Q: What does TM give for Al<sub>2</sub>GaBN<sub>4</sub> in I-4, no. 82?
A: The ΔH<sub>f</sub> is -1.00 eV per atom.

Task: estimate the WC result for MgNaSb in F-43m, no. 216 (remark: without LO-TO splitting).
Answer: highest optical phonon frequency at Γ 220 cm-1